Simulation summary

TaNb4C5 (#71) / r2SCAN / calculated density 9.06 g/cc / E_hull (compound itself excluded from the hull) 12 meV/atom / cohesive energy 7.82 eV atom⁻¹ / D(E_F) 0.35 per eV per atom
K12(AsO5)(AsO4)3 (#1) / r²SCAN+rVV10 / heat of formation -1.8 eV atom⁻¹